Computed values

* SrPbF6 in Fm-3m: r2SCAN shifted to the HSE06 gap direct absorption onset at α = 10 μm⁻¹ 6.64 eV, direct absorption coefficient at 589 nm 0.00 per μm, photovoltaic efficiency limit of a 0.5 μm film from direct optical transitions 0.0 %
* Rb2AcPuO6 in Fm-3m: r2SCAN shifted to the HSE06 gap direct absorption onset at α = 10 μm⁻¹ 3.54 eV, direct absorption coefficient at 589 nm 0.00 per μm, photovoltaic efficiency limit of a 0.5 μm film from direct optical transitions 1.6 %